DFT results

compound  space group  functional  remark  energy of mixing from AuInTe2 and AuInSe2 in the I-42m structure [meV/atom]
Au4In4TeSe7  Pm  LAK  doubtful: it includes the strain energy of another functional's geometry  2.358